Computed values

crystal; symmetry; theory; result
Ti3Br7Cl; No. 8; r²SCAN+U+rVV10; "nearest-neighbour bond length d(Ti–Cl) 2.53 Å; nearest-neighbour bond length d(Ti–Br) 2.55 Å"
B2 MgSc; No. 221; r2SCAN; nearest-neighbour bond length d(Sc–Mg) 3.12 Å
VRbS3; No. 36; r²SCAN+rVV10; "nearest-neighbour bond length d(V–S) 2.09 Å; nearest-neighbour bond length d(Rb–S) 3.29 Å"
TlPbUBr6; P-31c; r²SCAN+U; "nearest-neighbour bond length d(U–Br) 2.93 Å; nearest-neighbour bond length d(Pb–Br) 3.04 Å; nearest-neighbour bond length d(Tl–Br) 3.34 Å"
ZrKRb2OF5; No. 107; r2SCAN; "nearest-neighbour bond length d(Zr–O) 1.86 Å; nearest-neighbour bond length d(Zr–F) 2.06 Å; nearest-neighbour bond length d(K–F) 2.51 Å; nearest-neighbour bond length d(Rb–F) 3.07 Å"
Cd3Ag3Y2; No. 160; r2SCAN; "nearest-neighbour bond length d(Ag–Cd) 2.96 Å; nearest-neighbour bond length d(Y–Ag) 2.99 Å; smallest cadmium–cadmium separation d_min 3.03 Å"
RhMo2; No. 139; r2SCAN; "smallest molybdenum–molybdenum separation d_min 2.70 Å; smallest rhodium–rhodium separation d_min 2.70 Å"
Zn2NiSc; No. 63; r2SCAN; "nearest-neighbour bond length d(Ni–Zn) 2.44 Å; nearest-neighbour bond length d(Sc–Ni) 2.53 Å"